Computed values

DFT-LDA gives the (110) surface of Sc5Sb4S (I4/mmm) (11.4 Å film) a near-Fermi-level density of states (DOS, window half-width ≈ 0.2 eV) of 0.288 states/eV per atom. GGA-PBEsol predicts that the (100) surface of RuZn3 (I4/mmm) (7.4 Å film) has a near-Fermi-level density of states (DOS, window half-width ≈ 0.2 eV) of 0.629 states/eV per atom. GGA-PBEsol predicts that TiCoNi$_4$Al$_4$ (Cm) has a near-Fermi-level density of states (DOS, window half-width ≈ 0.2 eV) of 0.488 states/eV per atom, a G$_{Hill}$ of 82.79 GPa, a VRH-averaged elastic modulus E of 215.1 GPa, a Poisson's ratio (Hill) of 0.299, a longitudinal wave velocity of the polycrystalline aggregate of 6.787 km s⁻¹ and a v$_t$ (polycrystal) of 3.636 km s⁻¹. BEEF-vdW predicts that the (110) surface plane of Sc$_2$RuZn$_2$ (I4/mmm) (9.1 Å slab) has a near-Fermi-level density of states (DOS, window half-width ≈ 0.2 eV) of 0.657 states/eV per atom. GGA-PBEsol predicts that the (0001) surface of UPt3 (P63/mmc) (7.4 Å film) has a near-Fermi-level density of states (DOS, window half-width ≈ 0.2 eV) of 1.817 states/eV per atom, a spin polarization around the Fermi energy of 87.42 % and a largest on-site spin moment of 1.634 Bohr magnetons. HSE03 gives the (001) surface plane of Rh$_2$Ni (Pmmn) (15.5 Å slab) a near-Fermi-level density of states (DOS, window half-width ≈ 0.2 eV) of 0.577 states/eV per atom, a spin polarization around the Fermi energy of -22.46 % and a largest on-site spin moment of 1.311 Bohr magnetons. GGA-PBEsol gives the (110) surface plane of YbHg (Pm-3m) (7.8 Å slab) (remark: doubtful) a near-Fermi-level density of states (DOS, window half-width ≈ 0.2 eV) of 1.993 states/eV per atom. r²SCAN predicts that the (010) surface plane of Mn$_3$Ga$_2$Al (Cmmm) (11.4 Å slab) has a near-Fermi-level density of states (DOS, window half-width ≈ 0.2 eV) of 0.423 states/eV per atom, a spin polarization around the Fermi energy of -39.76 % and a largest on-site spin moment of 3.913 Bohr magnetons. r²SCAN gives a thin (10-10)-oriented layer of YPt$_2$Sn (≈12 Å thick, Pt → Au substitution at the outermost Pt sites) a near-Fermi-level density of states (DOS, window half-width ≈ 0.2 eV) of 0.451 states/eV per atom. r²SCAN predicts that a thin (0001)-oriented layer of Mg$_4$PdZn$_2$ (around 7 Å in thickness, indices relative to the ordered structure's axes, outermost Mg exchanged for Cd) has a near-Fermi-level density of states (DOS, window half-width ≈ 0.2 eV) of 0.382 states/eV per atom. HISS predicts that the (101) surface plane of PdAuIn$_4$ (P4/mmm) (3.7 Å slab) (remark: doubtful) has a near-Fermi-level density of states (DOS, window half-width ≈ 0.2 eV) of 0.421 states/eV per atom. r²SCAN predicts that a 2D form of MoReS$_3$Te (Pm) (layer count 5) (remark: doubtful: the cells may differ in a second way, such as a distortion that only some of them made, so their differences needn't come from the stated change) has a near-Fermi-level density of states (DOS, window half-width ≈ 0.2 eV) of 0.613 states/eV per atom. HSE gives the (11-20) surface plane of Hf$_{10}$Ga$_6$C (P-31m) (7.9 Å slab) a near-Fermi-level density of states (DOS, window half-width ≈ 0.2 eV) of 0.567 states/eV per atom. HSE gives the (110) surface plane of La$_8$AgCu$_2$ (C2/m) (5.0 Å slab) a near-Fermi-level density of states (DOS, window half-width ≈ 0.2 eV) of 1.215 states/eV per atom. r²SCAN gives the (001) surface plane of Ti$_3$Cr$_2$N$_5$ (Immm) (21.9 Å slab) a near-Fermi-level density of states (DOS, window half-width ≈ 0.2 eV) of 0.346 states/eV per atom, a spin polarization around the Fermi energy of -14.58 % and a largest on-site spin moment of 2.650 Bohr magnetons. PBEsol+SOC predicts that the (101) surface of CeRuAsO (P4/nmm) (7.2 Å film) has a near-Fermi-level density of states (DOS, window half-width ≈ 0.2 eV) of 1.759 states/eV per atom, a largest on-site spin moment of 0.427 Bohr magnetons and a maximum absolute site-resolved orbital moment m$_{orb}$ of 0.661 Bohr magnetons. MS-B86bl predicts that the (11-20) surface plane of BaCa$_2$Mg$_2$In$_2$ (R-3m) (12.7 Å slab) has a near-Fermi-level density of states (DOS, window half-width ≈ 0.2 eV) of 0.800 states/eV per atom. HSE predicts that the (101) surface of Ti5AlPb2 (I4/mcm) (6.9 Å film) has a near-Fermi-level density of states (DOS, window half-width ≈ 0.2 eV) of 0.542 states/eV per atom. GGA-PBEsol gives the (010) surface of MoCoNi2Si5 (Imm2) (5.7 Å film) a near-Fermi-level density of states (DOS, window half-width ≈ 0.2 eV) of 0.471 states/eV per atom. GGA-PBEsol gives the (10-10) surface plane of Y$_3$Ag$_3$Si$_2$Ge (P-62m) (6.0 Å slab) a near-Fermi-level density of states (DOS, window half-width ≈ 0.2 eV) of 0.434 states/eV per atom. r²SCAN predicts that the (010) surface plane of URuB$_4$ (Cmmm) (14.0 Å slab) has a near-Fermi-level density of states (DOS, window half-width ≈ 0.2 eV) of 0.921 states/eV per atom. TASK predicts that a thin (001)-oriented layer of Mn$_4$Al$_3$ (roughly 10 Å in thickness, a {100} face of the cubic parent, outermost aluminum substituted with cadmium) has a near-Fermi-level density of states (DOS, window half-width ≈ 0.2 eV) of 0.362 states/eV per atom, a spin polarization around the Fermi energy of -3.53 % and a largest on-site spin moment of 3.475 Bohr magnetons. GGA-PBEsol gives the (100) surface of UNCl (P4/nmm) (3.8 Å film) (remark: doubtful) a near-Fermi-level density of states (DOS, window half-width ≈ 0.2 eV) of 1.834 states/eV per atom and a spin polarization around the Fermi energy of 100 %. PBEsol+D3 gives BaAu$_2$Sn (R-3m) a near-Fermi-level density of states (DOS, window half-width ≈ 0.2 eV) of 0.452 states/eV per atom and an average Fermi velocity of 6.735 10⁵ m/s. r²SCAN predicts that a thin (100)-oriented layer of HfWSi (≈10 Å thick, Hf → Ti substitution at the outermost Hf sites) has a near-Fermi-level density of states (DOS, window half-width ≈ 0.2 eV) of 0.649 states/eV per atom. GGA-PBEsol gives the (110) surface plane of In$_2$Se (C2/m) (7.8 Å slab) a near-Fermi-level density of states (DOS, window half-width ≈ 0.2 eV) of 0.255 states/eV per atom. DFT-LDA gives ZrAuCu (I4mm) a near-Fermi-level density of states (DOS, window half-width ≈ 0.2 eV) of 0.552 states/eV per atom and an average Fermi velocity of 2.311 10⁵ m/s. DFT-LDA gives the (100) surface plane of RbCuFCl$_2$ (I4/mcm) (7.3 Å slab) (remark: doubtful: the k-mesh, or the interpolation on it, may be too coarse) a near-Fermi-level density of states (DOS, window half-width ≈ 0.2 eV) of 0.201 states/eV per atom. GGA-PBEsol gives the (100) surface plane of Pt$_7$Sn$_3$ (C2/m) (7.6 Å slab) a near-Fermi-level density of states (DOS, window half-width ≈ 0.2 eV) of 0.483 states/eV per atom. r²SCAN gives the (110) surface plane of AgCd (Pm-3m) (9.4 Å slab) (remark: doubtful) a near-Fermi-level density of states (DOS, window half-width ≈ 0.2 eV) of 0.312 states/eV per atom. r²SCAN+rVV10 gives the (100) surface plane of CaZn$_2$GaAl (Imm2) (12.2 Å slab) (remark: doubtful) a near-Fermi-level density of states (DOS, window half-width ≈ 0.2 eV) of 0.391 states/eV per atom. DFT-LDA gives the (11-20) surface plane of PdS (P6$_3$/mmc) (5.4 Å slab) a near-Fermi-level density of states (DOS, window half-width ≈ 0.2 eV) of 0.589 states/eV per atom.